the transition state for diffusion of S into the Si-terminated C54-TiSi2(111) surface (axes a < b < c, 1.5 S atoms/nm², between its most stable site up to 2.15 Å deep and that 2.15 to 4.3 Å deep) was studied in rev-vdW-DF2 (remark: the clean surface is partly reconstructed; the saddle leads to a state with a displaced host atom), where its lower transverse-mode frequency of sulfur in the rigid-lattice approximation equals 240 cm^-1 and its S vibrational frequency (higher of two transverse modes, frozen lattice) equals 341 cm^-1.

Within r2SCAN, an extra S atom in amorphous W2N (in one cell, at the highest saddle of the easiest endless path, with nearby atoms W 2.28, W 2.28, W 2.32, W 2.36, N 2.40, N 2.58, W 2.86 Å away) (remark: a learned potential made the glass; no mode is imaginary here, as the unstable one also moves the host) is found to have a vibration frequency of the softest of the three sulfur modes in a static host of 252 cm^-1, a frozen-host S vibrational frequency ν2 (second of three in ascending order) of 401 cm^-1 and a ν_max of the three S modes (host fixed) of 479 cm^-1.